bare Cu(111) versus amorphous HfO2 with 6.7 OH per nm², initial uptake of HfCl4 after the inhibitor 2,2,6,6-tetramethyl-3,5-heptanedione (enol) (100 Pa; a layer with a one-molecule gap in each cell wherever it stays), precursor at 10 Pa by transition-state theory on optB88-vdW//r2SCAN+rVV10 (no better than guessing on published processes) (remark: r2SCAN+rVV10 missed its lab check on sticking probabilities; first steps on ideal surfaces, not a film's selectivity; one patch of a glass that a learned potential made; the limits are for a further step that takes 1 s or no time; this approach missed its lab check on selectivity; uptake on Cu(111) is rough) => lower bound on log10(r$_{uptake}$ on Cu(111) / r$_{uptake}$ on HfO$_{2}$) at 150 °C -4.0, lower bound on log10(r$_{uptake}$ on Cu(111) / r$_{uptake}$ on HfO$_{2}$) at 250 °C -6.3, upper limit of log10 of the uptake rate on Cu(111) over that on HfO$_{2}$ at 150 °C 0.0, upper limit of log10 of the uptake rate on Cu(111) over that on HfO$_{2}$ at 250 °C 0.0